Simulation summary

NaGeP [P63mc]; PBEsol; formation energy: -0.3 eV per atom
LaTiFe2Ge2 [P-3m1, no. 164]; HSE06 (remark: doubtful: it includes the strain energy of another functional's geometry); formation energy: -0.2 eV per atom
Zn2AgS4 [Fd-3m]; HSE06 (remark: doubtful: it includes the strain energy of another functional's geometry); formation energy: 0.0 eV per atom
TiMn2Fe5 [I4/mmm, no. 139]; PBEsol (remark: doubtful: it relaxed to a cell whose proportions differ from the given one's by over 8%); formation energy: -0.1 eV per atom
HfZrGe2As2 [P4mm, no. 99]; HSE06 (remark: doubtful: it includes the strain energy of another functional's geometry); formation energy: -0.8 eV per atom
LaIrGa2 [Cmcm, no. 63]; PET-MAD-S 1.6 (machine-learned potential); formation energy: -0.8 eV per atom
Nb2CrAg [P4/mmm, no. 123]; AM05 (remark: doubtful: it includes the strain energy of another functional's geometry); formation energy: 0.2 eV per atom
CoAlSi [Pnma, no. 62]; optPBE-vdW (remark: doubtful: it includes the strain energy of another functional's geometry); formation energy: -0.4 eV per atom
Ag7Pd2 [I4/mmm, no. 139]; r²SCAN; formation energy: 0.0 eV per atom
Ta2NiMo6 [C2/m, no. 12]; PBEsol; formation energy: 0.0 eV per atom
Ag2HgSiSeTe3 [Cm, no. 8]; r²SCAN; formation energy: -0.2 eV per atom
MnFe5PtPd [Amm2, no. 38]; GAM (remark: doubtful: it relaxed to a cell whose proportions differ from the given one's by over 8%); formation energy: -0.1 eV per atom
TaCo2B [P21/c, no. 14]; r²SCAN; formation energy: -0.4 eV per atom
Li2HgSiSe3Te [P1, no. 1], P1-ordered, unlike-pair fraction 50%; r²SCAN; formation energy: -0.8 eV per atom
Lu3Rh2Pt [P4/mmm, no. 123]; PBEsol; formation energy: -1.0 eV per atom
ZnCoO2 [Pmmm, no. 47]; r²SCAN (remark: doubtful: it includes the strain energy of another functional's geometry); formation energy: -1.3 eV per atom
TbNi4Au [F-43m, no. 216]; PET-OMat-S (machine-learned potential); formation energy: -0.4 eV per atom
Cr4WC4N [R-3m, no. 166]; SevenNet-0 (machine-learned potential); formation energy: 0.0 eV per atom
SnBi2Se2Te2 [I-4m2, no. 119]; PET-OMat-S (machine-learned potential); formation energy: -0.2 eV per atom
Fe6RuGe [P4/mmm, no. 123]; r²SCAN (remark: doubtful: it includes the strain energy of another functional's geometry); formation energy: 0.0 eV per atom
Cs2RuCl5Br [I4mm, no. 107]; r²SCAN; formation energy: -1.5 eV per atom
C8H9N3O2S2 [P-1]; rVV10; formation energy: -0.2 eV per atom
BaTeCl [C2/m, no. 12]; r²SCAN; formation energy: -2.1 eV per atom
CaB2S4 [I4/m, no. 87]; HSE06; formation energy: -1.0 eV per atom
Zr3Ti3Ir2 [R32]; PBEsol+SOC (remark: doubtful: it includes the strain energy of another functional's geometry); formation energy: -0.5 eV per atom
Mn2PdNi6 [C2/m, no. 12]; r²SCAN; formation energy: -0.1 eV per atom
Mg2LaPt [Cmcm]; HSE06; formation energy: -0.8 eV per atom
ScFe2AlO6 [P4/mmm, no. 123]; PBEsol; formation energy: -1.5 eV per atom
W2AlInO8 [Cm, no. 8]; PBEsol; formation energy: -2.2 eV per atom
Ca2CoCuN2 [Pmmm, no. 47]; PBEsol; formation energy: -0.7 eV per atom
Hf3ZrS5Se3 [P3m1, no. 156]; TM (remark: doubtful: it includes the strain energy of another functional's geometry); formation energy: -1.6 eV per atom
Mo2Ru3Co3 [Amm2, no. 38]; PET-OMat-S (machine-learned potential); formation energy: 0.0 eV per atom